Simulation summary

Compound	System	Method	Remark	Shortest bond length Zn-F [Å]	Longest bond length Zn-F [Å]	Bond length Zn-O [Å]	Bond length Zn-F (to the adsorbate) [Å]
fluorinated wurtzite ZnO(10-10), with 11.9 F per nm²	surface Zn atom (bonded to 2 F and O, and to F of the adsorbate; 1.1 Å below the adsorbate-free surface's top heavy atom) beside reacted F2 (split into 2 × F (on Zn)), coverage 0.75 per nm²	r²SCAN+rVV10	the surface is metastable, as it has a lower form; other products may be lower	1.87	1.93	1.92	2.00